DFT results

formula; space group; theory; result
AlAu6Sr; R-3m, no. 166; r²SCAN; "nearest-neighbour Au–Al distance 2.53 Å; nearest-neighbour Sr–Au distance 3.30 Å"
ZnPtPdLa; R3m, no. 160; r²SCAN; density of states at the Fermi energy 0.36 per eV per atom
ZrHf2Ba3O9; P-3m1, no. 164; r2SCAN + SOC; "valence-band spin splitting 0.00 meV; valence-band spin-splitting strength αv 0.00 eV Å; conduction-band split-off energy 0.19 eV; CB spin splitting 0.00 meV; linear spin-splitting coefficient of the conduction band 0.00 eV Å"
AgKS; Pnma, no. 62; r2SCAN+rVV10; E(VB) − E(VB−1) 0.00 eV